First-principles data

Co(CO) adsorbed on (100)-oriented CoSi with Co/Si termination after predeposition of 12.8 Si atoms/nm², periodic surface cell of 1.17 square nanometres
functional: rev-vdW-DF2
nearest-neighbour Co_ads–Si_surf distance: 2.26 Å
shortest adsorbate-surface Co-Co bond length: 2.57 Å
Co-C bond length of the adsorbed species: 1.75 Å
C-O bond length of the adsorbed species: 1.16 Å

Co(tmeda)Cl adsorbed on Si-terminated CoSi2(111), tmeda: tetramethylethylenediamine
functional: rev-vdW-DF2
remark: some starts fell apart, so it may be short-lived
nearest-neighbour Co_ads–Si_surf distance: 2.33 Å
shortest adsorbate-surface Co-Co bond length: 2.68 Å
nearest-neighbour N_ads–Si_surf distance: 2.27 Å
nearest-neighbour Cl_ads–Si_surf distance: 2.23 Å
longest C–N bond in the adsorbed species: 1.49 Å
internal C-C bond length of the adsorbate: 1.52 Å